DFT results

Compound & Symmetry & Theory & Result & expt. \\
\hline
Al₂Ge₂O₇ & C2/c & r2SCAN meta-GGA & band gap pressure coefficient 61.8 meV/GPa; calculated derivative of the band gap with respect to ln V -7.14 eV; calculated rate of change of the minimum vertical gap with the natural logarithm of volume -7.14 eV; hydrostatic bulk modulus 115 GPa & - \\
monazite-type calcium sulphate & - & r2SCAN meta-GGA & band gap pressure coefficient 86.8 meV/GPa; calculated derivative of the band gap with respect to ln V -6.53 eV; calculated rate of change of the minimum vertical gap with the natural logarithm of volume -6.53 eV; hydrostatic bulk modulus 75.3 GPa & CaSO4 (anhydrite, Cmcm): bulk modulus 56.1 GPa (isotropic polycrystal average) \\
magnesium nickel oxide (Mg₂NiO₃) & C2/m & r²SCAN+U & band gap pressure coefficient 8.4 meV/GPa; calculated derivative of the band gap with respect to ln V -1.53 eV; calculated rate of change of the minimum vertical gap with the natural logarithm of volume -1.47 eV; slope of ln(magnetic moment) vs. ln(volume) 0.00; hydrostatic bulk modulus 181 GPa & - \\
C11H14N2O4 & P21 & r²SCAN+rVV10 & band gap pressure coefficient -41.2 meV/GPa; calculated derivative of the band gap with respect to ln V 0.57 eV; calculated rate of change of the minimum vertical gap with the natural logarithm of volume 0.57 eV; hydrostatic bulk modulus 13.9 GPa & - \\
Sc3MoN4 & P2/c & r2SCAN meta-GGA & band gap pressure coefficient -16.7 meV/GPa; calculated derivative of the band gap with respect to ln V 3.82 eV; calculated rate of change of the minimum vertical gap with the natural logarithm of volume 3.19 eV; slope of ln(magnetic moment) vs. ln(volume) 3.11; hydrostatic bulk modulus 229 GPa & - \\
BaIn2F8 & C2/m & r2SCAN meta-GGA & band gap pressure coefficient 61.0 meV/GPa; calculated derivative of the band gap with respect to ln V -6.34 eV; calculated rate of change of the minimum vertical gap with the natural logarithm of volume -6.50 eV; hydrostatic bulk modulus 104 GPa & - \\
copper molybdenum oxide (Cu₃Mo₂O₁₀) & P2₁/c & r2SCAN meta-GGA & band gap pressure coefficient 0.2 meV/GPa; calculated derivative of the band gap with respect to ln V -0.01 eV; calculated rate of change of the minimum vertical gap with the natural logarithm of volume 1.18 eV; slope of ln(magnetic moment) vs. ln(volume) -0.02; hydrostatic bulk modulus 31.7 GPa & - \\
silver scandium hafnium sulfide (AgScHfS₄) & Imma & r2SCAN meta-GGA & band gap pressure coefficient -37.5 meV/GPa; calculated derivative of the band gap with respect to ln V 2.87 eV; calculated rate of change of the minimum vertical gap with the natural logarithm of volume 2.87 eV; hydrostatic bulk modulus 76.5 GPa & - \\
CsRuInH6 & P312 & r2SCAN meta-GGA & band gap pressure coefficient 24.8 meV/GPa; calculated derivative of the band gap with respect to ln V -0.93 eV; calculated rate of change of the minimum vertical gap with the natural logarithm of volume -0.96 eV; hydrostatic bulk modulus 37.3 GPa & - \\
RuSeS & P213 & r2SCAN meta-GGA & band gap pressure coefficient -4.8 meV/GPa; calculated derivative of the band gap with respect to ln V 0.78 eV; calculated rate of change of the minimum vertical gap with the natural logarithm of volume -0.20 eV; hydrostatic bulk modulus 164 GPa & - \\
lithium calcium gallium nitride (LiCaGaN₂) & P2₁/c & r2SCAN meta-GGA & band gap pressure coefficient 52.6 meV/GPa; calculated derivative of the band gap with respect to ln V -6.04 eV; calculated rate of change of the minimum vertical gap with the natural logarithm of volume -6.04 eV; hydrostatic bulk modulus 115 GPa & - \\
SiSe2 & I4/mcm & r²SCAN+rVV10 & band gap pressure coefficient -313 meV/GPa; calculated derivative of the band gap with respect to ln V 3.04 eV; calculated rate of change of the minimum vertical gap with the natural logarithm of volume 3.04 eV; hydrostatic bulk modulus 9.7 GPa & - \\
scheelite-type Mo₂LaNaO₈ & I-4 & r2SCAN meta-GGA & band gap pressure coefficient -1.9 meV/GPa; calculated derivative of the band gap with respect to ln V 0.14 eV; calculated rate of change of the minimum vertical gap with the natural logarithm of volume 0.26 eV; hydrostatic bulk modulus 71.0 GPa & - \\
calcium gallium telluride (CaGa₂Te₄) & Cccm & r²SCAN+rVV10 & band gap pressure coefficient -77.5 meV/GPa; calculated derivative of the band gap with respect to ln V 2.37 eV; calculated rate of change of the minimum vertical gap with the natural logarithm of volume 1.21 eV; hydrostatic bulk modulus 30.6 GPa & - \\
Ba3MgGe2O8 & P-3 & r2SCAN meta-GGA & band gap pressure coefficient 57.6 meV/GPa; calculated derivative of the band gap with respect to ln V -5.27 eV; calculated rate of change of the minimum vertical gap with the natural logarithm of volume -5.14 eV; hydrostatic bulk modulus 91.5 GPa & - \\
CaTeO4 & Pbcn & r2SCAN meta-GGA & band gap pressure coefficient 38.8 meV/GPa; calculated derivative of the band gap with respect to ln V -3.57 eV; calculated rate of change of the minimum vertical gap with the natural logarithm of volume -3.57 eV; hydrostatic bulk modulus 91.9 GPa & - \\